DFT results

Task: estimate the PBE result for MnCoNi6 in P4/mmm.
Answer: magnetic moment per atom 1.15 μB per atom

Task: estimate the r2SCAN result for FeTaO4 in Cmcm.
Answer: magnetic moment per atom 0.83 μB per atom

Q: What does AM05 give for the (001) surface plane of layered perovskite Sr2VO4 (18.8 Å thick film)?
A: The magnetic moment per atom is 0.11 μB per atom.

Q: What does PBE give for kagome FeGe?
A: The magnetic moment per atom is 0.66 μB per atom.
In experiments on FeGe (B20, P213), the saturation moment per atom is 0.5 μB (bulk, field-saturated helimagnet).

Q: What does PBE give for the (110) surface plane of fct FePt (7.6 Å thick film)?
A: The magnetic moment per atom is 1.72 μB per atom.

Task: estimate the LDA result for a two-dimensional (2D) nanosheet of MnFeTe2 in P-4m2 (thickness of 2 layers).
Answer: magnetic moment per atom 0.99 μB per atom

Task: estimate the r2SCAN+D4 result for the (110) surface of GdLi in Pm-3m (5.2 Å film).
Answer: magnetic moment per atom 4.46 μB per atom

Task: estimate the PBEsol result for the (11-20) surface of FeCo2 in P-6m2 (7.3 Å film).
Answer: magnetic moment per atom 2.06 μB per atom

Q: What does PBE+D3(BJ) give for VSn3S8 in P-3m1?
A: The magnetic moment per atom is 0.09 μB per atom.

Task: estimate the PBEsol result for PdNi in R-3m.
Answer: magnetic moment per atom 0.55 μB per atom

Task: estimate the PBEsol result for La4Ru2MnFeSi4 in I-42m.
Answer: magnetic moment per atom 0.21 μB per atom

Task: estimate the PBE result for Co2PtAl in Pmmm.
Answer: magnetic moment per atom 0.64 μB per atom

Task: estimate the PBE result for the (001) surface plane of fcc Ni (7.0 Å thick film).
Answer: magnetic moment per atom 0.67 μB per atom

Q: What does LDA give for Co in Fd-3m?
A: The magnetic moment per atom is 1.70 μB per atom.
As measured, Co (phase not stated) has a saturation moment per atom of 1.72 μB (saturation moment).

Task: estimate the PBEsol result for the (11-20) surface plane of MnNiTe2 in R-3m (5.7 Å thick film).
Answer: magnetic moment per atom 0.88 μB per atom

Q: What does LDA give for CoAg2Cu in P4mm?
A: The magnetic moment per atom is 0.38 μB per atom.